First-principles data

Compound & System & Functional & Remark & Core-level Al 2p3/2 binding-energy shift (relative to Al bonded to 4 C in gaseous Al2Me6) [eV] \\
\hline
hydroxylated α-Al$_{2}$O$_{3}$(0001) slab carrying 15.3 bridging OH groups per square nanometer of surface & Al atom (in C2H6Al; bonded to 2 C, and to 2 O of the surface) of the adsorbed product of the step O-SiMe3* + Al2Me6 → O-Al2Me5* + SiMe4 (earlier: SiMe3(NMe2) binds at O-H and loses NMe2 as HNMe2), surface concentration Γ = 0.73 nm⁻² & HSE06 ΔSCF on r2SCAN+rVV10 geometries & not checked against measurements; the product may have lower forms & -1.60 \\